Q: What does r2SCAN give for interstitial H in amorphous InGaZnO4 of low density (5.53 g/cm³) (charge +1, as a hydroxyl whose O is bonded to Zn at 1.96 Å, Ga at 2.10 Å, Zn at 2.39 Å, with the next O 2.21 Å from H) (remark: a learned potential made the glass; this method's wavenumbers just missed their lab check)?
A: The O-H stretching mode frequency (harmonic) is 3607 cm⁻¹, the r(O–H) is 0.972 Å and the q$_{Bader}$(H) is 0.58 e.

Q: What does DD-PBE0 on HSE06 geometries give for a complex of iron in an interstitial position and substitutional zinc in diamond cubic Si (charge -1, spin 3/2, about C3v symmetry, nucleus: Zn with 4 Si at 2.29 to 2.42 Å and 1 Fe at 2.46 Å, part of the defect, 2.46 Å from the atom with the most spin)?
A: The zinc-67 nuclear quadrupole coupling constant (NQCC) is -23.4 MHz and the Voronoi atomic spin population ρ is 0.060 electrons.